Grüneisen parameter at 300 K, by material and method

### rhombohedral Bi2Se3
| source | value | notes |
|---|---|---|
| r²SCAN+rVV10 | 0.94 | calculated |
| expt. | 1.4 | - |

### Mg2SiO4 (Fd-3m)
| source | value | notes |
|---|---|---|
| r²SCAN, quasi-harmonic to first order | 1.27 | calculated |
| expt. | 1.2 | spinel, from thermochemical data |
| expt. | 1.25 | ringwoodite, 300 K |

### hcp Re (P63/mmc)
| source | value | notes |
|---|---|---|
| PBEsol | 2.374 | calculated |
| r²SCAN | 2.506 | calculated |
| PET-OMAD-S (machine-learned potential) | 2.474 | calculated |
| expt. | 2.44 | - |

### rhombohedral Sb
| source | value | notes |
|---|---|---|
| r²SCAN+rVV10, quasi-harmonic to first order | 0.93 | calculated |
| PET-OMAD-S (machine-learned potential) | 0.885 | calculated |
| PBEsol | 0.984 | calculated |
| expt. | 0.92 | expansion |

### CsCl-type CsI (Pm-3m)
| source | value | notes |
|---|---|---|
| r²SCAN | 2.114 | calculated |
| LDA | 2.033 | calculated |
| PBEsol | 2.163 | calculated |
| expt. | 2.01 | CsCl structure, high-temperature limit |
| expt. | 1.94 | CsCl type, 286 K, from expansion, bulk modulus and heat capacity, ultrasonic pulse |
| expt. | 2 | CsCl structure, 298 K, thermal expansion data |

### rock-salt LiBr (Fm-3m)
| source | value | notes |
|---|---|---|
| PET-OMAD-S (machine-learned potential) | 1.738 | calculated |
| LDA | 1.875 | calculated |
| PBEsol | 1.918 | calculated |
| expt. | 1.88 | NaCl structure, 298 K, thermal expansion data |
| expt. | 1.834 | rock salt, 300 K |

### zinc-blende GaAs
| source | value | notes |
|---|---|---|
| PET-OMAD-S (machine-learned potential) | 0.713 | calculated |
| r²SCAN | 0.811 | calculated |
| PBEsol | 0.747 | calculated |
| expt. | 0.75 | high-temperature value, thermal expansion |

### pyrite FeS2 (Pa-3)
| source | value | notes |
|---|---|---|
| PBEsol | 1.498 | calculated |
| PET-OMAD-S (machine-learned potential) | 1.593 | calculated |
| expt. | 1.47 | derived from expansion, compressibility and heat capacity |
| expt. | 1.5 | at normal volume (V/V0 = 1) |

### rock-salt AgCl (Fm-3m)
| source | value | notes |
|---|---|---|
| r²SCAN | 2.158 | calculated |
| PBEsol | 2.32 | calculated |
| LDA | 2.061 | calculated |
| expt. | 2.12 | expansion |
| expt. | 2.08 | - |
| expt. | 2.081 | rock salt, 293 K |

### zinc-blende ZnTe
| source | value | notes |
|---|---|---|
| PBEsol | 0.859 | calculated |
| PBE | 0.966 | calculated |
| LDA | 0.867 | calculated |
| expt. | 0.07 | zincblende, low-temperature limit, from thermal expansion |

### tephroite (Mn2SiO4)
| source | value | notes |
|---|---|---|
| r²SCAN+U, quasi-harmonic to first order | 1.24 | calculated |
| expt. | 1.059 | olivine, 298 K, thermodynamic, from Hill average bulk modulus |

### alpha-TeO2
| source | value | notes |
|---|---|---|
| r²SCAN | 0.81 | calculated |
| expt. | 0.9 | paratellurite, 298 K |
| expt. | 0.873 | tetragonal, 293 K, thermodynamic, from measured expansion, bulk modulus and heat capacity |